First-principles data

Zr$_3$Co$_2$Cu [P4/mmm, #123]; MS0 (remark: doubtful: it includes the strain energy of another functional's geometry); formation energy: -0.24 eV atom⁻¹
ZrTaReMoS$_8$ [Pmm2, #25]; HSE12s; theoretical energy gap: 0.00 eV